DFT results

With DD-PBE0 on HSE06 geometries, we obtain for the complex formed by a substitutional chlorine impurity at the oxygen site and a substitutional nitrogen impurity at the oxygen site in monoclinic zirconium dioxide (space group P21/c) (charge +3, spin 1/2, on the O site with 3 Zr at a mean 2.09 Å and the O site with 3 Zr at a mean 2.09 Å, about C1 symmetry, nucleus: Zr with 7 O at 2.07 to 2.29 Å, 3.02 Å from the atom with the most spin) a quadrupole coupling eQVzz/h of ⁹¹Zr of -41.2 MHz and a net spin on the atom (in its Voronoi cell) of 0.007 electrons. With DD-PBE0 on HSE06 geometries, we obtain for the complex formed by a substitutional carbon impurity at the oxygen site and a substitutional carbon impurity at the oxygen site in ordered Hf0.5Zr0.5O2 (space group Pc) (polar orthorhombic phase, Hf and Zr in alternate (001) planes, charge -1, spin 1/2, on the O site with 2 Hf and 2 Zr at a mean 2.19 Å and the O site with 2 Hf and 2 Zr at a mean 2.19 Å, about C1 symmetry, nucleus: Zr with 6 O at 2.04 to 2.76 Å and 2 C at 2.17 to 2.21 Å, 2.21 Å from the atom with the most spin) (remark: not checked against measurements; this charge is never the stable one) a quadrupole coupling eQVzz/h of ⁹¹Zr of 73.7 MHz. With PBEsol on HSE06 geometries, we obtain for the complex formed by a substitutional zirconium impurity at the silicon site and a substitutional zirconium impurity at the silicon site in alpha-quartz silica (charge -1, spin 1/2, about C1 symmetry, nucleus: Zr with 4 O at 1.93 to 1.97 Å, part of the defect, 3.06 Å from the atom with the most spin) (remark: not checked against measurements; a lower, rearranged state exists) a quadrupole coupling eQVzz/h of ⁹¹Zr of 38.8 MHz. Calculations on N on O's site next to a vacancy of O in ZrSiO4 (space group I41/amd) (charge 0, spin 1/2, about Cs symmetry, nucleus: Zr with 7 O at 2.06 to 2.24 Å, 3.76 Å from the atom with the most spin) with hybrid DFT (HSE06) (remark: this charge is never the stable one) yield a quadrupole coupling eQVzz/h of ⁹¹Zr of -51.1 MHz, a field-gradient asymmetry η of 0.14, a net spin on the atom (in its Voronoi cell) of 0.118 electrons, a net s spin on the atom (in its PAW sphere) of 0.008 electrons, a net p spin on the atom (in its PAW sphere) of 0.004 electrons and a net d spin on the atom (in its PAW sphere) of 0.037 electrons.